First-principles data

[rev-vdW-DF2//r2SCAN+rVV10] amorphous SiO2 with 4.1 OH/nm², reaction O-H* + MoF6 → O-MoF5* + HF at a full inhibitor layer of (dimethylamino)trimethylsilane (bound by SiMe3(NMe2) + H* → SiC3H9* + C2H7N; 2.8 per nm²), lateral cell area: 1.45 nm² (remark: not checked against measurements; one patch of a glass that a learned potential made; the slab has a lower form): transition-state energy (relative to the separated reactants) = 1.71 eV, activation barrier (from the adsorbed state) = 1.98 eV, reaction energy (from the separated reactants to the adsorbed products) = 0.65 eV, reaction energy (from the separated reactants to the separated products) = 0.96 eV
[binary-encounter-Bethe (BEB) theory on Hartree-Fock orbitals with an ωB97M-V threshold] gaseous IrS2, name: iridium disulfide (remark: not checked against measurements; Hartree-Fock's electronic state may differ from DFT's; spin-contaminated): total electron-impact ionization cross section at 70 eV = 12.0 Å², total electron-impact ionization cross section at 100 eV = 11.4 Å², total electron-impact ionization cross section at 200 eV = 8.91 Å², total electron-impact ionization cross section at 500 eV = 5.17 Å², total electron-impact ionization cross section at 1000 eV = 3.12 Å²
[r2SCAN+rVV10] Si(110), with one H on each top Si atom, etch step (*Si)(*SiH)2SiH + HBr(g) → (*Si)(*SiH)SiHBr + *SiH2 (HBr breaking the Si-Si chain bond), 1.25 nm² cell (remark: not checked against measurements): adsorption energy before reaction (negative if bound) = -0.15 eV, reaction energy (from the separated reactants to the product) = 0.10 eV
[rev-vdW-DF2] adsorbed CH3F on bare W(110), molecularly adsorbed at 0.88 per nm² (remark: the same calculation in r2SCAN+rVV10 missed its lab check): adsorption energy (negative if bound) = -0.34 eV